ωB97M-V//r2SCAN+rVV10 run on GaEt3 adsorbed on Si0.5Ge0.5(100)-(2×1), with one H on each dimer atom, associative (non-dissociative) adsorption at 0.82 nm⁻² (remark: not checked against measurements; one random arrangement of the alloy) finished: E_ads (negative for stable adsorption) = -0.75 eV
ωB97M-V//r2SCAN+rVV10 run on H₂S on C(100)-(2×1):H with one H per dimer carbon, associative (non-dissociative) adsorption at 0.99 nm⁻² (remark: not checked against measurements) finished: E_ads (negative for stable adsorption) = -0.18 eV
vdW-DF2 run on acetone adsorbed on bare cubic TaN(100), distorted, associative (non-dissociative) adsorption at 0.65 nm⁻² (remark: the same calculation in r2SCAN+rVV10 missed its lab check; the thin slab distorts; the surface is metastable, as it has a lower form) finished: E_ads (negative for stable adsorption) = -1.72 eV
r2SCAN+rVV10//rev-vdW-DF2 run on MoO2Br2 adsorbed on Mo(110) precovered with 3.6 Br per nm², 1.12 nm² cell (remark: the same calculation in rev-vdW-DF2 missed its lab check on clean surfaces; the layer rearranges into a higher form than its reference, and a lower one may exist; it may split as it lands) finished: adsorption energy (negative values indicate binding) = -5.49 eV, weakening of adsorption relative to the clean surface (positive if weaker) = 0.55 eV
r2SCAN+rVV10 run on adsorbed TiCl₄ on an unsupported WS₂ monolayer, associative (non-dissociative) adsorption at 0.72 nm⁻² (remark: not checked against measurements) finished: E_ads (negative for stable adsorption) = -0.41 eV
r2SCAN+rVV10 run on SiH₃(NiPr₂) over a complete fcc-hollow H adlayer on Ru(0001), associative (non-dissociative) adsorption at 0.99 nm⁻² (remark: not checked against measurements) finished: E_ads (negative for stable adsorption) = -0.65 eV
HSE06-D3//r2SCAN+rVV10 run on NH₂ adsorbed on OH-terminated 4H-SiC(0001), with one OH on each top Si atom, associative (non-dissociative) adsorption at 1.02 nm⁻² (remark: not checked against measurements; an idealized termination) finished: E_ads (negative for stable adsorption) = -0.31 eV
rev-vdW-DF2//r2SCAN+rVV10 run on atomic Cl adsorbed on fluorinated bixbyite Y2O3(111), with 3.1 bridging F per nm², at an adsorbate coverage of 0.52 per square nanometre (remark: not checked against measurements; a self-trapped state could be lower; the gap nearly closes, so it's sensitive to the cell and method) finished: E_ads (negative for stable adsorption) = -2.28 eV, E_ads (vs. ½ Cl₂) = -0.87 eV
r2SCAN+rVV10//rev-vdW-DF2 run on Al(N(CH3)2)2(EtCp) adsorbed on Al-terminated RuAl(100) (remark: the same calculation in rev-vdW-DF2 missed its lab check) finished: adsorption energy (negative values indicate binding) = -3.27 eV, ΔE_form (ref. Al(s), CH₄(g), NH₃(g), H₂(g)) = 8.43 eV
ωB97M-V//r2SCAN+rVV10 run on CF₄ adsorbed on the fluorinated m-ZrO₂(-111) surface with a surface F density of 18.0 nm⁻², associative (non-dissociative) adsorption at 0.75 nm⁻² (remark: not checked against measurements; the surface is metastable, as it has a lower form) finished: E_ads (negative for stable adsorption) = -0.29 eV
rev-vdW-DF2//r2SCAN+rVV10 run on AlEt3 adsorbed on amorphous Si3N4 with 4.3 NH2 and 4.3 NH per nm², associative (non-dissociative) adsorption at 0.86 nm⁻² (remark: not checked against measurements; one small patch, and a learned potential made the glass; counts from the monomer, though the vapour can be largely dimers; the surface is metastable, as it has a lower form) finished: E_ads (negative for stable adsorption) = -1.61 eV
rev-vdW-DF2 run on SiI2 adsorbed on Ni/Si-terminated NiSi(010) (axes b < a < c) (remark: this method missed its lab check) finished: adsorption energy (negative values indicate binding) = -3.12 eV, ΔE_f (vs. HI(g), SiH₄(g), H₂(g)) = -3.21 eV